Calculations on monoclinic ordered Mg$_{0.25}$Hg$_{0.75}$S$_{0.5}$Te$_{0.5}$ in Pm with r2SCAN yield a lowest optical phonon at the zone centre (negative if imaginary) of 12.44 cm⁻¹.
Calculations on tetragonal B$_{2}$CS in I$\bar{4}$2d with LDA yield a lowest optical phonon at the zone centre (negative if imaginary) of 394.4 cm⁻¹.
Calculations on orthorhombic Hf$_{2}$MoSi$_{2}$Zr in Fmm2 with PET-OMAD-S (machine-learned potential) yield a lowest optical phonon at the zone centre (negative if imaginary) of 104.6 cm⁻¹.
With LDA, we obtain for tetragonal Sn$_{2}$YZn in P4/nmm a lowest optical phonon at the zone centre (negative if imaginary) of 52.21 cm⁻¹.